Simulation summary

Crystal	Symmetry	Case	Method	Result	experimental value
A15 Zr$_{3}$Sn	Pm-3n, No. 223	$\mathrm{Y_{Zr}}$ center, 1/24 substitution	PBEsol	length of lattice vector a 5.585 angstrom; average distance from the impurity site to the 14 nearest atoms 3.287 angstrom; volumetric strain based on volume per atom 0.967 %	-
rhombohedral Zr$_{3}$C$_{2}$	R3m, No. 160	$\mathrm{Si_{C}}$ center (site 1 of 2), 25% Si doping	PBE	length of lattice vector a 3.314 angstrom; unit cell dimension c 26.67 angstrom; average distance from the impurity site to the 6 nearest atoms 2.877 angstrom; volumetric strain based on volume per atom 7.076 %	-
monoclinic Mg$_{2}$ZnO$_{3}$	C2/m, No. 12	-	PBEsol	length of lattice vector a 9.930 angstrom; b-axis length 2.994 angstrom; unit cell dimension c 8.459 angstrom	-
orthorhombic AuCuAl$_{4}$	Cmme, No. 67	-	PBEsol	length of lattice vector a 5.186 angstrom; b-axis length 8.562 angstrom; unit cell dimension c 8.684 angstrom; calculated density 6.346 g/cm³; mean NN distance 2.583 angstrom; Au–neighbour distance averaged over the 10 closest atoms 2.699 angstrom	-
monoclinic ordered TiSi$_{0.5}$Ge$_{0.5}$	Pm, No. 6	$\mathrm{Zn_{Si}}$ center (site 1 of 4), 1/8 substitution	PBEsol	length of lattice vector a 7.510 angstrom; b-axis length 3.655 angstrom; unit cell dimension c 8.776 angstrom; average distance from the impurity site to the 12 nearest atoms 2.752 angstrom; volumetric strain based on volume per atom 0.426 %	-
trigonal Pt$_{6}$TiSi$_{2}$	P3, No. 143	-	PBEsol	length of lattice vector a 6.691 angstrom; unit cell dimension c 3.418 angstrom	-
tetragonal BeTa$_{2}$	I4/mcm, No. 140	-	PBEsol	length of lattice vector a 5.989 angstrom; unit cell dimension c 4.840 angstrom; calculated density 14.19 g/cm³; mean NN distance 2.509 angstrom; shortest nearest-neighbor distance 2.420 angstrom	a = 5.99, c = 4.85 Å (CuAl2 type)
orthorhombic TaRe	Cmmm, No. 65	-	PBE	length of lattice vector a 3.196 angstrom; b-axis length 4.589 angstrom; unit cell dimension c 4.470 angstrom	-
KAlSb4	Pnma	Te substituting for Sb (site 3 of 4), 3.12% Te	PBEsol	length of lattice vector a 10.07 angstrom; b-axis length 4.331 angstrom; unit cell dimension c 17.82 angstrom; average distance from the impurity site to the 3 nearest atoms 2.860 angstrom; volumetric strain based on volume per atom 0.139 %	-
YScN2	C2/m	Ti substituting for Y, 25% Ti	PBE	length of lattice vector a 10.84 angstrom; b-axis length 3.274 angstrom; unit cell dimension c 5.691 angstrom; average distance from the impurity site to the 6 nearest atoms 2.233 angstrom; volumetric strain based on volume per atom -5.519 %	-
PdS2	Pbca	Rh substituting for Pd, 1 in 8	PBE+D3(BJ)	length of lattice vector a 5.851 angstrom; b-axis length 5.836 angstrom; unit cell dimension c 5.879 angstrom; average distance from the impurity site to the 4 nearest atoms 2.401 angstrom; volumetric strain based on volume per atom -8.121 %	-
rhombohedral K$_{4}$ZnP$_{2}$	R-3m, No. 166	$\mathrm{Se_{P}}$ center, 1/8 substitution	PBEsol	length of lattice vector a 5.604 angstrom; unit cell dimension c 26.17 angstrom; avg. dopant–NN distance 2.335 angstrom; volumetric strain based on volume per atom 1.775 %	-